Computed values

crystal, space group, system, theory, atomic volume [Å^3/atom]
Ca3Zn5O8, No. 156, -, r²SCAN, 13.8
MgZnO2, P63mc, at 9 GPa, PET-MAD-S 1.6 (machine-learned potential), 11.1